Computed values

Within DFT (r2SCAN), an O atom (bonded to 2 Ga and 1 Zn; 3.32 Å from the defect) at interstitial H (charge -1; as H on metal; nearest metals Zn at 1.8 Å, In at 1.9 Å, In at 2.8 Å, Ga at 2.8 Å and In at 3.1 Å) in a-InGaZnO$_4$ (low density, 5.24 g/cc) (remark: such values missed their lab check; a learned potential made the glass; usually not the lowest form at this charge) is found to have a quadrupole coupling C_Q of ¹⁷O of 5.11 MHz and a field-gradient asymmetry η of 0.88.

Within ωB97M-V//ωB97X-D3(BJ), the gas-phase ion-pair formation e⁻ + AlMe3(C2H4) → AlMe3⁻ + C2H4⁺ + e⁻ (remark: not checked against measurements) is found to have a thermochemical threshold energy at 0 K of 10.73 eV.

Within r2SCAN+rVV10//rev-vdW-DF2, CO$_2$(ads) → CO(ads) + O(ads) on Ru(0001) at an O precoverage of 11.8 nm⁻² (1.02 nm² cell) (remark: the same calculation in rev-vdW-DF2 missed its lab check on clean surfaces' barriers) is found to have an activation barrier from the adsorbed reactant of 1.30 eV, a reverse activation barrier from the separately adsorbed products of 1.56 eV and an energy of the transition state relative to the gas-phase reactant of 1.01 eV.

Within transition-state theory on r2SCAN+rVV10, the reaction RuCp2 → C10H9Ru* + H* (by C-H scission; RuCp2 = bis(cyclopentadienyl)ruthenium) at a full inhibitor layer of acetic acid (bound by AcOH → C2H3O2* + ½ H2; 6.7 per nm²), less one molecule per cell, on bare Cu(111) (1.48 nm² cell, gas at 10 Pa) (remark: not checked against measurements; an unconfirmed saddle; assumes that the H is carried off; the inhibitors move aside, over an unknown barrier; with estimated vibrations) is found to have a log10 of the net rate per site in s⁻¹, ignoring competing reactions (150 °C) of -19.5, a log10 of the net rate per site in s⁻¹, ignoring competing reactions (250 °C) of -15.7 and a log10 of the net rate per site in s⁻¹, ignoring competing reactions (350 °C) of -13.1.

A Ga atom (neighbours O at 1.75, 1.76 and 1.77 Å; nearest metal Zn at 3.01 Å; 2.41 Å from the defect) at an O vacancy (charge +2; the missing O was bonded to 2 Ga and 2 Zn; nearest metals Zn at 2.4 Å, Ga at 2.4 Å, Zn at 2.5 Å, Ga at 3.0 Å and Zn at 3.1 Å) in amorphous In-Ga-Zn oxide (In:Ga:Zn = 1:3:6) was studied in HSE06 on r2SCAN geometries (remark: such values missed their lab check; a learned potential made the glass), where its quadrupole coupling C_Q of ⁷¹Ga equals 69.3 MHz and its field-gradient asymmetry η equals 0.08.

Within transition-state theory on rev-vdW-DF2//r2SCAN+rVV10, the reaction O-H* + HfCl4 → O-HfCl3* + HCl at a full inhibitor layer of acetic acid (bound by AcOH + OH* → C2H3O2* + H2O; 5.4 per nm²), less one molecule per cell, on amorphous Al2O3 with 7.2 OH per nm² (1.11 nm² cell, gas at 10 Pa) (remark: not checked against measurements; one patch of a glass that a learned potential made; the reference layer relaxed to a lower form; the slab has a lower form; with estimated vibrations) is found to have a log10 of the net rate per site in s⁻¹, ignoring competing reactions (150 °C) of -9.5, a log10 of the net rate per site in s⁻¹, ignoring competing reactions (250 °C) of -5.6 and a log10 of the net rate per site in s⁻¹, ignoring competing reactions (350 °C) of -4.7.

GaEt3 adsorbed on bare CoSi2(111), ending in a Si-Co-Si trilayer (coverage 0.91 per nm², intact) was studied in r2SCAN+rVV10 (remark: not checked against measurements; at best metastable, as a reacted form is lower in r2SCAN+rVV10), where its adsorption energy (negative if bound) equals -0.87 eV.

Within DD-RSH-CAM, B on Al's site in YAl3N4 (space group Cm) (an ordered alloy, on the 2a site with 4 N neighbours at a mean 1.92 Å) (remark: this charge state isn't settled) is found to have a distance from the B atom to its nearest neighbour, N (charge 0) of 1.46 Å, a displacement of the B atom from the lattice site (charge 0) of 0.75 Å, a distance from the B atom to its nearest neighbour, N (charge -1) of 1.46 Å and a displacement of the B atom from the lattice site (charge -1) of 0.89 Å.

CF$_2$(ads) → CF(ads) + F(ads) on the Co(0001) surface was studied in rev-vdW-DF2 (remark: not checked against measurements), where its reaction energy (each species adsorbed separately) equals -1.28 eV.

Within hybrid DFT (HSE06), a F interstitial adjacent to a F interstitial in alpha-quartz SiO$_2$ (space group P3$_2$21) (charge -1, spin 1/2, about C1 symmetry, nucleus: F with 1 Si at 1.70 Å, part of the defect, 2.46 Å from the atom with the most spin) (remark: this charge is never the stable one; HSE06, which gave the structure, may spread the hole too far) is found to have a net spin on the atom (in its Voronoi cell) of -0.001 electrons.

Within LAK ΔSCF on r2SCAN geometries, the mean line of the regular W atoms inside the electrode in a stack of amorphous HfO2 between W(110) electrodes (remark: one small model of the interface; the stack has a lower, rebuilt form) is found to have a core-level W 4f7/2 binding energy (from the Fermi level, calibrated to one measured line) of 31.16 eV.

Within HSE06 on r2SCAN geometries, an O atom (bonded to 4 In; 3.39 Å from the defect) at interstitial H (charge -1; as a hydroxyl; nearest metals In at 2.6 Å, In at 2.7 Å, In at 2.7 Å, In at 2.8 Å and In at 2.9 Å) in amorphous indium gallium zinc oxide with an atomic ratio of In:Ga:Zn = 10:1:1 (remark: such values missed their lab check; a learned potential made the glass; it may ionize in a larger cell; metals trap two of the electrons, and in HSE06 such forms are almost never as stable as charge +1) is found to have a quadrupole coupling C_Q of ¹⁷O of 3.14 MHz.

Within DFT (r2SCAN), an O atom (bonded to 2 In and 1 Ga; 1.58 Å from the defect) at interstitial H (charge -1; as a hydroxyl; nearest metals Ga at 2.4 Å, Zn at 2.6 Å, In at 2.8 Å, In at 2.9 Å and Ga at 3.2 Å) in amorphous indium gallium zinc oxide with an atomic ratio of In:Ga:Zn = 1:4:1 (remark: such values missed their lab check; a learned potential made the glass; metals trap two of the electrons, and in HSE06 such forms are almost never as stable as charge +1) is found to have a quadrupole coupling C_Q of ¹⁷O of 2.45 MHz and a field-gradient asymmetry η of 0.41.

Within HSE06 on r2SCAN geometries, an In atom (bonded to 6 O at 2.04 to 2.41 Å) (the lower in coupling of 2 such) in amorphous indium gallium zinc oxide with an atomic ratio of In:Ga:Zn = 5:1:3 (defect-free, quenched sample 4) (remark: such values missed their lab check, which had only other elements; a learned potential made the glass) is found to have a quadrupole coupling C_Q of ¹¹⁵In of -372 MHz.

Within rev-vdW-DF2, the reaction CH3OH* → CH3* + OH* on Mo(111) is found to have a C-O distance in the transition state (breaking bond) of 1.85 Å, a magnitude of the transition state's imaginary frequency (rigid slab) of 521 cm-1, a net Bader charge on the adsorbate in the transition state of -0.41 e and a zero-point correction to the forward barrier of -0.14 eV.

Cr on C's site in 4H-SiC (space group P63mc) (4H polytype, quasi-cubic (k) C site, charge +1, 3 unpaired electrons, Cr relaxed off the site, like an interstitial beside a vacancy, no free-carrier scattering, 1e20 defects/cm³, averaged over directions) was studied in HSE06 (partly with r2SCAN force constants) + T-matrix and Boltzmann transport (remark: the same calculation in r2SCAN missed its lab check on dopants that give free carriers; leaves out scattering by the defect's spin or reorientation; from a small supercell, whose images affect the defect strongly), where its lattice thermal conductivity at 300 K (with only the defect's mass change) equals 265 W/(m K).